Simulation summary

Ni(EtCp)2 adsorbed on Ni/Si-terminated NiSi(111) by rev-vdW-DF2 => shortest bond from adsorbate C to surface Si 1.97 Å, longest C-C bond length within the adsorbate 1.55 Å, longest Ni-C bond length within the adsorbate 2.16 Å